Calculated properties

* diffusion of the pair of substitutional Nb and a vacancy on Al sites along the Σ5 (310)[001] symmetric tilt grain boundary in L12 Al3Sc: DFT (r2SCAN) (remark: not checked against measurements) Em along [001] 2.09 eV, Em along [1-30] 3.78 eV, excess migration barrier over bulk for the easiest direction 0.73 eV, migration barrier in the easiest direction minus the bulk's, plus the segregation energy -1.84 eV
* ZrF4 (β polymorph), (100) surface, reaction Zr(OH)* + 3 F* → Zr vacancy + ZrF3(OH)(g) at a top Zr atom (originally bonded to 6 F), simulation cell with a 1.54 nm² cross-section parallel to the surface: r2SCAN+rVV10 (remark: not checked against measurements) E_des of the etch product 3.71 eV
* 4H-SiC, Cl_C–Ga_Si complex, 4H polytype, charge -1, spin 1/2, on the hexagonal site of C and the hexagonal site of Si, about C1 symmetry, nucleus: Cl with 2 Si at 2.15 to 2.45 Å and 1 Ga at 2.32 Å, part of the defect, 2.45 Å from the atom with the most spin: hybrid DFT (HSE06) (remark: the isotropic part lacks core polarization; in a test radical the isotropic part was over 25% off the all-electron value) ³⁵Cl principal hyperfine coupling constant of smallest magnitude 15.2 MHz, principal component of A(³⁵Cl) with the second-largest magnitude 15.8 MHz, ³⁵Cl principal hyperfine coupling constant of largest magnitude 23.6 MHz
* F on O's site in amorphous In-Ga-Zn oxide (In:Ga:Zn = 1:3:6), at an O site originally bonded to In at 2.12 Å, Zn at 2.15 Å, In at 2.29 Å, In at 2.41 Å: hybrid DFT (HSE06) (remark: a learned potential made the glass; not checked against measurements; one site in one model) Fermi level, counted upwards from the conduction band minimum, at which the ion takes two electrons and parts into a neutral O vacancy and a distant ion (charge +1) 0.41 eV
* bare tetragonal W2N(001), of the β-Mo2N type, ordered monolayer of the amine C8H19N (R-NH2 → RNH2*, R = octyl), 3.64 molecules per nm², 2 per cell: rev-vdW-DF2 (remark: not checked against measurements; the uncoated surface has a lower, rebuilt form) energy change per molecule on reaction of the gas with the uncoated surface (negative if energy is released) -1.99 eV, energy change per unit area on reaction of the gas with the uncoated surface (negative if energy is released) -7.3 eV/nm²
* bixbyite In2O3, Os_In, charge +3, spin 1, on the In site with 6 O at a mean 2.19 Å, about C2 symmetry, nucleus: O with 1 Os at 1.85 Å and 3 In at 2.38 to 2.44 Å, 1.85 Å from the atom with the most spin, mean of 2 alike: hybrid DFT (HSE06) oxygen-17 hyperfine interaction tensor eigenvalue closest to zero -0.08 MHz, oxygen-17 hyperfine interaction tensor eigenvalue with the middle absolute value 8.28 MHz, ¹⁷O A-tensor eigenvalue of largest magnitude -23.1 MHz, A_iso^core(¹⁷O) 6.70 MHz
* tetragonal (P42/nmc) ZrO2 with Sc on 12.5% of the cation sites and W on 6.25% of the cation sites, stress-free, one quasi-random Zr26Sc4W2O64 cell: hybrid DFT (HSE06) (remark: not checked against measurements; the tetragonal cell is distorted, and is tetragonal only on average) smallest of the three pseudocubic lattice parameters 5.063 Å, bpc (apc ≤ bpc ≤ cpc) 5.083 Å, max(apc, bpc, cpc) 5.212 Å
* amorphous InZnO_x (In/Zn = 5/1), In atom (with a share of the trapped electrons; neighbours O at 2.17, 2.24, 2.25 and 2.26 Å; nearest metal In at 2.86 Å; 1.8 Å from the defect) at an O vacancy with one H 2.1 Å away (charge -1; as H on metal; the missing O was bonded to 3 In; the metals nearest to the vacant site are In at 1.7 Å, In at 1.8 Å, In at 2.2 Å, In at 3.6 Å and In at 3.9 Å): LAK on r2SCAN geometries (remark: such values missed their lab check, which had only other elements; a learned potential made the glass; the structure isn't a minimum in HSE06; metals trap two of the electrons, and in HSE06 such forms are almost never as stable as charge +1; the sign means little, as η is near 1) ¹¹⁵In quadrupolar coupling constant C_Q -187 MHz, quadrupolar asymmetry parameter ηQ 0.97
* Al1 N1, Al_N, net magnetization 0 μB (q = +4), 1 μB (q = +3): HISS (remark: the same atoms are lower as another defect; one charge is never the lowest (negative U); an unsure charge correction) ΔQ in the one-dimensional configuration coordinate diagram (+4/+3) 5.11 amu^½ Å, max. atomic displacement, +4/+3 0.75 Å
* tetragonal SrTiO3(001) with SrO termination, initially bare, after exchange of 7.4 O/nm², each for 2 F, simulation cell with a 1.21 nm² cross-section parallel to the surface: r2SCAN+rVV10 (remark: a rebuilt layer, which a real surface needn't reach; from a provisional projection) baseline mean ICOHP per surviving Ti–O back bond, prior to modification, surface Ti that goes on to bond 1 added F -4.44 eV, average Ti-O back-bond ICOHP after surface modification (unbroken bonds, surface Ti with 1 added F) -4.73 eV
* monoclinic ZrO2 (P21/c), Ge on Zr's site next to N on O's site, charge +3, on the O site with 3 Zr at 2.05 to 2.16 Å, atom: N with 2 O at 1.40 to 1.45 Å, 1 Ge at 1.89 Å and 1 Zr at 2.50 Å, part of the defect: DFT (r2SCAN) ground-state q_Bader(N) -0.20 e
* alpha-quartz SiO2, P_Si–H_i complex, net spin moment: 1 μB for charge +1, 0 μB for charge 0, metastable defect configuration for charge +1: hybrid DFT (HSE06) (remark: one charge is never the lowest (negative U); the carrier changes its orbital on the way; one vibration describes it poorly; such barriers missed their lab check, and real ones can be far lower) Marcus barrier for hole capture in charge state 0 0.04 eV
* adsorbed Zn cluster of size n = 5 on Al(111), minimum-energy piled-up or vertical arrangement: r2SCAN+rVV10 d_min(Zn-Zn) in the cluster 2.46 Å, closest contact with a surface Al atom 2.61 Å, sum of the Hirshfeld spin moments of the cluster atoms 0.0 μ_B, adhesion energy from a single-point free-cluster reference at the supported geometry (positive if bound) 5.29 eV
* gaseous Si(allyl)Cl3, name: (allyl)trichlorosilane: G0W0@ωB97X-D3(BJ)//ωB97X-D3(BJ) ionization energy of occupied level 7, counted from the highest, degenerate levels grouped 14.4 eV, ionization energy of occupied level 8, counted from the highest, degenerate levels grouped 14.5 eV, ionization energy of occupied level 9, counted from the highest, degenerate levels grouped 14.9 eV, ionization energy of occupied level 10, counted from the highest, degenerate levels grouped 15.5 eV, ionization energy of occupied level 11, counted from the highest, degenerate levels grouped 16.6 eV, ionization energy of occupied level 12, counted from the highest, degenerate levels grouped 17.6 eV
* the reaction Rh(EtCp)(CO)2* → Rh(cyclo[C(CHCH3)CHCHCHCH])(CO)2* + H* on Rh(111) precovered with 7.6 CO per nm², 1.57 nm² cell: r2SCAN+rVV10//rev-vdW-DF2 (remark: the same calculation in rev-vdW-DF2 missed its lab check on clean surfaces' barriers; any barrier to entering the layer is left out; the slab's lower magnetic state isn't used) transition-state energy relative to the gas-phase reactant -3.00 eV
* AlN (wurtzite), Mg content 16.7% and Ti content 16.7% of cation sites, (0001) film under -1% biaxial strain, one quasirandom Al32Mg8Ti8N48 supercell, lowest of the unconstrained polarization-reversal paths found, 48 f.u. reversed: r2SCAN+rVV10 (remark: not checked against measurements) polarization switching barrier 74.2 meV per formula unit